DFT results

Sr4STe2Se (space group Cmmm, no. 65); LDA (remark: doubtful: it includes the strain energy of another functional's geometry); energy of mixing from Sr4SSe3 and Sr4STe3 in the Cmmm structure: 42.23 meV/atom